First-principles data

When NaFeO6I [P312] is calculated with DFT-PBEsol, the magnetic moment is 0.2 μB per atom.
We ran DFT-r2SCAN on the (100) surface of Co4PtNi8 intermetallic [C2/m] (3.9 Å thin film) and found that its magnetic moment is 1.1 μB per atom.